When AuCoS₂ (R3̄m) is calculated with r²SCAN, the calculated band-gap energy is 0.51 eV.
When the (110) surface of CeSi2 (I41/amd) (8.6 Å film) is calculated with HSE, the density of electronic states g(E) within roughly 0.2 eV on either side of the Fermi level is 0.698 states/eV per atom.